Calculated properties

Crystal & Symmetry & Case & Functional & Remark & Result \\
\hline
an O vacancy with added F near the interface of amorphous HfO2 on amorphous SiO2 & - & 2.7 Å into the amorphous HfO2 from interface 1 & HSE & one site in one model & total spin magnetization in charge state -1 0.00 Bohr magnetons; shortest bond length of the F atom, to Hf, charge state -1 2.127 Å; IAO charge of the F atom, charge state -1 -0.47 e \\
the reaction CH3OH* → CH2OH* + H* on Ir(111) precovered with 3.9 CO per nm² & - & 1.03 nm² cell & optB88-vdW//rev-vdW-DF2 & the same calculation in rev-vdW-DF2 missed its lab check on clean surfaces' barriers; any barrier to entering the layer is left out & saddle-point energy with respect to the gaseous reactant 0.36 eV \\
decomposition of Al(C2H5)2(Cp)* into Al(C2H5)(Cp)* and C$_2$H$_5$* on Al/Co-terminated CoAl(110) & - & - & r2SCAN+rVV10//rev-vdW-DF2 & the same calculation in rev-vdW-DF2 missed its lab check; an adsorbate's ring lies on the surface, and has nearly left its metal; the program warned about an electronic state; the slab's lower magnetic state isn't used; the top lies below the separated reactants or products & forward activation barrier from the adsorbed reactant -0.02 eV \\
HF-mediated In–As bond scission in the InAs model cluster In(OH)$_2$(H$_2$O)-AsH$_2$ in water & - & 1 explicit waters added, 1 mol/L etchant, incoming group attaches to the metal first & LC-ωPBE-D3(BJ)/SMD//B3LYP-D4 & this method missed its lab check; the change with temperature is unreliable; the metal has fewer neighbors than in many solids, so may react far more easily than its film; the metal may hold too few waters; ωB97M-V's barriers on metals are below measured ones & log10 of the reaction rate per bond in 1/s from the Eyring equation at 80 °C with 1 M etchant 0.7 \\
molecule of O$_2$ occupying an interstice in an amorphous oxide of In and Zn in the atomic ratio 1:1 & - & at a site beside a void where it rests at charge 0 as a triplet O2 molecule, with O bonded to no metal, and O bonded to In at 2.41 Å, In at 2.62 Å, Fermi level at the conduction band minimum, against O2 gas & r²SCAN & a learned potential made the glass; not checked against measurements, and a related check on crystals missed; without dispersion; one site in one model & energy of formation for charge state 0 0.81 eV; energy of formation for charge state -1 0.27 eV \\
the aqueous cleavage of the Si-O bond of SiF3-OSi(OH)3 (a cluster model of SiO2) by OH⁻ & - & 2 further explicit waters, etchant at 1 mol/L, associative path & PBE0-D3(BJ)/SMD//B3LYP-D4 & this method missed its lab check & ΔG of the reactant complex vs. separated reactants (25 °C) -33.6 kJ mol⁻¹; ΔG$_{TS1}$ referenced to the separate reactants (Si–O bond making and H transfer, T = 25 °C) -19.9 kJ mol⁻¹; ΔG of the first intermediate (adduct) vs. separated reactants at 25 °C -93.3 kJ mol⁻¹; relative Gibbs energy of the adduct INT2 (25 °C, separated reactants as zero) -51.9 kJ mol⁻¹; Gibbs energy ΔG at 25 °C of the third TS referenced to the separated reactants (Si–O bond rupture accompanied by 2 hydrogen transfers) -19.5 kJ mol⁻¹; relative free energy of the product complex (PC) at 25 °C, with the sum of the isolated reactants set to zero -88.5 kJ mol⁻¹ \\
Rh(100) slab with a CH$_2$CHCHCH$_2$ adsorbate layer & - & surface cell area 1.16 nm² & rev-vdW-DF2 & - & average binding energy per adsorbate at 0.9 per nm², with negative meaning bound -2.72 eV; average binding energy per adsorbate at 1.7 per nm², with negative meaning bound -2.68 eV; average binding energy per adsorbate at 2.6 per nm², with negative meaning bound -2.60 eV; average binding energy per adsorbate at 3.4 per nm², with negative meaning bound -2.50 eV \\
monoclinic HfO2 & P21/c & Sn on Hf's site next to Sr on Hf's site, charge -1, spin 1/2, about C1 symmetry, nucleus: Hf with 7 O at 2.03 to 2.29 Å, 2.14 Å from the atom with the most spin & HSE & this charge is never the stable one; the isotropic part lacks core polarization & ¹⁷⁷Hf principal hyperfine coupling constant (smallest in magnitude) -3.03 MHz; ¹⁷⁷Hf principal hyperfine coupling constant (middle by magnitude) -6.97 MHz; ¹⁷⁷Hf principal hyperfine coupling constant (largest in magnitude) -7.37 MHz \\
fluorine-terminated rutile SnO$_2$(110) at 9.3 F nm⁻² & - & reaction Sn(CH3)2* + F* + CH4(g) → Sn(CH3)3* + HF(g) at a top Sn atom (originally bonded to 5 O and 1 F), 1.29 nm² surface cell & HSE06-D3(BJ)//r2SCAN+rVV10 & not checked against measurements; a state may be metastable; sensitive to the slab's thickness & reaction energy of ligand uptake 1.25 eV \\
SiC & P6$_3$mc & O_i at the 30° Si-core Shockley partial in the basal plane, 4H polytype, Burgers vector 1/3⟨1-100⟩, line along ⟨11-20⟩, glide plane (0001), core structure: glide set, with its core atoms paired along the line, one defect per 12.3 Å of line & r²SCAN & - & nearest-neighbour distance of O in the bulk, charge state 0 1.41 Å; Löwdin atomic charge on O in the bulk (q = 0) -0.57 e; relaxation volume in the bulk, charge state 0 10.0 Å3 \\
reaction chd* → cyclo[CH2CHCHCHCHCH]* + H* on Ru(0001) precovered with 1.3 hfac per nm² & - & 1.59 nm² cell, chd: 1,3-cyclohexadiene, hfac: hexafluoroacetylacetonate & RPBE//rev-vdW-DF2 & any barrier to entering the layer is left out & saddle-point energy with respect to the gaseous reactant -0.70 eV \\
SiO2 on 4H-SiC(1-100) & - & Si atom (bonded to 3 C at 1.89 to 1.95 Å and 1 Si at 2.51 Å; 1.5 Å from the defect's centre; 1.1 Å into the 4H-SiC from the interface) at an O vacancy (charge 0; 0.3 Å into the amorphous SiO2 from the interface) in a stack & HSE06 ΔSCF & atoms' shifts narrowly missed their lab check; one small model of the interface; the frozen core made Si's shifts 12% too large in test molecules & Si 2p core-level shift relative to the mean binding energy inside defect-free 4H-SiC 0.05 eV \\
one S atom replacing one Sc atom 4.8 Å under the Sc-terminated (010) face of ScSi & - & c < a < b setting, S moves off the lattice site on relaxation & rev-vdW-DF2 & this method missed its lab check on pure metals & E$_f$(S_Sc) referenced to H$_2$S(g) − H$_2$(g) and solid Sc 2.20 eV \\
gas-phase reaction In(NMe2)2(OH) → In(NMe2)(OH) + NMe2 & - & - & a collision-limit estimate on r2SCAN-D4//PBE0-D3(BJ) & not checked against measurements & log10 of an upper bound on the high-pressure rate constant in s⁻¹ at 200 °C -0.1 \\
amorphous In-Ga-Zn oxide (In:Ga:Zn = 1:4:1) & - & Zn atom (bonded to 5 O; to 4 O without the defect; 3.18 Å from the defect) at an O vacancy (charge +2; the missing O was bonded to 2 Ga and 1 Zn; nearest metals Ga at 2.1 Å, Ga at 2.4 Å, Ga at 2.8 Å, Ga at 3.0 Å and Zn at 3.2 Å) & HSE06 on r2SCAN geometries & such values missed their lab check; a learned potential made the glass; the sign means little, as η is near 1 & QCC C_Q for Zn-67 -31.5 MHz \\
amorphous indium gallium zinc oxide with an atomic ratio of In:Ga:Zn = 1:3:2 & - & O atom (of those within 4 Å) whose 1s level changes most at an O vacancy holding one H (charge -1; with two electrons trapped on metals) & LAK ΔSCF on r2SCAN geometries & not checked against measurements; a learned potential made the glass; without the cell's charged background, about 0.2 eV higher per unit of positive charge; some sites may ionize in a larger cell; some sites aren't minima in HSE06; some sites include a lasting rearrangement of the glass; most sites are probably less stable than at charge +1 & average O 1s binding energy shift of 26 sites with respect to the O average in the defect-free film -0.42 eV; O 1s chemical shift with respect to the average O 1s binding energy in the defect-free film, lowest of 26 sites -1.19 eV; XPS binding-energy shift of O 1s from the oxygen average in the defect-free film (highest value among 26 sites) 0.41 eV; O 1s core-level binding energy shift relative to the O average in the defect-free film, averaged over the 7 sites bonded to 2 Ga and 1 Zn -0.24 eV; O 1s core-level binding energy shift relative to the O average in the defect-free film, averaged over the 3 sites bonded to 1 Ga and 2 Zn -0.68 eV; O 1s core-level binding energy shift relative to the O average in the defect-free film, averaged over the 3 sites bonded to 1 In and 2 Ga -0.30 eV \\
cubic BAs & F$\bar{4}$3m & As–H defect pair (As$_{B}$–H$_{i}$), q = -1 & r²SCAN & such values missed their lab check, which had only other elements; one k-point can split like atoms by about 0.3 eV & initial-state chemical shift of the B 1s binding energy with respect to the defect-free host, averaged over 2 atoms located 2.6 Å from the center of the defect -0.25 eV; initial-state B 1s core-level binding energy shift relative to the pristine crystal for an atom 2.7 Å from the defect center -0.21 eV; initial-state chemical shift of the B 1s binding energy with respect to the defect-free host, averaged over 2 atoms located 3.6 Å from the center of the defect -0.24 eV; initial-state chemical shift of the B 1s binding energy with respect to the defect-free host, averaged over 2 atoms located 3.7 Å from the center of the defect -0.25 eV; initial-state chemical shift of the B 1s binding energy with respect to the defect-free host, averaged over 2 atoms located 5.9 Å from the center of the defect -0.35 eV \\
amorphous indium gallium zinc oxide with an atomic ratio of In:Ga:Zn = 10:1:1 & - & Ga atom (bonded to 5 O; to 4 O without the defect; 3.36 Å from the defect) at interstitial H (charge -1; as a hydroxyl; nearest metals Zn at 2.5 Å, In at 2.6 Å, In at 2.8 Å, In at 2.9 Å and In at 3.3 Å) & r²SCAN & not checked against measurements; a learned potential made the glass; it may ionize in a larger cell; metals trap two of the electrons, and in HSE06 such forms are almost never as stable as charge +1; without the cell's charged background, about 0.2 eV higher per unit of positive charge; with the core hole its sign may differ & initial-state chemical shift of the Ga 1s binding energy from its mean in the defect-free film -0.02 eV; ΔE$_B$(Ga 1s, initial state) with respect to the same site in the defect-free cell 0.26 eV \\
amorphous In-Ga oxide (In:Ga = 2:1) & - & O atom (neighbours In at 2.14 Å (which has 5 O), In at 2.20 Å (5 O), In at 2.25 Å (4 O), In at 2.40 Å (6 O); 2.35 Å from the defect) at an O vacancy holding one H (charge -1; as H on metal; the missing O was bonded to 2 In and 1 Ga; nearest metals Ga at 1.5 Å, In at 2.0 Å, In at 2.6 Å, In at 3.2 Å and Ga at 3.2 Å) & HSE06 on r2SCAN geometries & such values missed their lab check; a learned potential made the glass; it may ionize in a larger cell; metals trap two of the electrons, and in HSE06 such forms are almost never as stable as charge +1 & electric quadrupole coupling constant C_Q of the O-17 nucleus -2.51 MHz; η$_Q$ 0.81 \\
amorphous In-Ga-Zn oxide (In:Ga:Zn = 2:1:2) & - & O atom (bonded to 2 In and 2 Zn; to 2 In, 1 Ga and 1 Zn without the defect; 2.41 Å from the defect) at an O vacancy (charge 0; the missing O was bonded to 1 In and 3 Zn; nearest metals Zn at 1.5 Å, In at 1.9 Å, Zn at 2.3 Å, Zn at 2.5 Å and Zn at 3.7 Å) & r²SCAN & such values missed their lab check; a learned potential made the glass & electric quadrupole coupling constant C_Q of the O-17 nucleus 4.42 MHz; η$_Q$ 0.67 \\
rock-salt MgO & - & substitutional Os on the Mg site (Os$_{Mg}$), charge +1, spin 1/2, about D4h symmetry, nucleus: Mg with 6 O at 2.07 to 2.13 Å, 3.02 Å from the atom with the most spin, mean of 4 alike & HSE & the isotropic part lacks core polarization & isotropic hyperfine constant a(²⁵Mg) -1.36 MHz; anisotropic ²⁵Mg hyperfine coupling constant b (A∥ = a + 2b) -0.18 MHz \\
a free-standing (101) film of 6 cation layers cut from tetragonal (P42/nmc) Hf0.5Zr0.5O2 & - & indexed on a 3.6 × 3.6 × 5.2 Å cell, Hf and Zr in alternate planes, bare, doped with 2 Sc for Hf and 1 O vacancy per 45 Å² cell, dopants in the middle layers & r2SCAN+rVV10 & not checked against measurements; the doped film is only metastable; includes a rearrangement of a face & E$_{sol}$, Sc from bixbyite Sc$_2$O$_3$, monoclinic HfO$_2$ given off 0.381 eV per Sc; doping-induced change in vacuum-level offset (absolute value) 0.35 eV \\
H-terminated Ge(110) (one H per surface Ge atom) & - & etch step (*Ge)(*GeH)GeF2 + H2O(g) → (*GeH)GeF2(OH) + *GeH (H2O breaking the Ge-Ge back bond; once the site has reacted with 1 HF), 1.36 nm² surface cell & r2SCAN+rVV10 & this method missed its lab check on barriers; a higher saddle may lie on the way; the saddle covers only part of the step & activation energy from the adsorbed state 1.02 eV; barrier height relative to the separated reactants 0.73 eV; activation energy of the reverse reaction 1.00 eV; effective barrier (largest energy rise from an earlier to a later state along the pathway) 1.02 eV \\
amorphous InGaZnO$_4$ surface model (OH coverage = 6.9 nm⁻²) & - & band of the O-H stretch of weakly hydrogen-bonded OH bonded to Ga (one mode per cell) at the reacting site before the step O-H* + HfCl4 → O-HfCl3* + HCl, cell area 1.2 nm² & GGA-PBEsol & such values missed their lab check in r2SCAN+rVV10; one small patch, and a learned potential made the glass & harmonic vibrational frequency 3478 1/cm \\